Calculated properties

Within a mean-field microkinetic model on RPBE//rev-vdW-DF2 (worse than guessing on published processes), thermal ALD of Cu on Cu(111) from [Cu(Me-amd)]2, then H2O2 (doses: 10 Pa for 2 s then 100 Pa for 10 s, with 5 s purges, Me-amd: N,N'-dimethylacetamidinate) (remark: this model missed its lab check; the precursor already loosens a ligand as it lands; the model has no sink for the precursor's carbon, so any that stays limits growth; saturation is unsure, as dense layers rebuild the surface; no growth of Cu; that may be false, as this functional puts deposition too far uphill) is found to have a net growth per cycle (GPC) of Cu at 100 °C of 0.00 atoms/nm².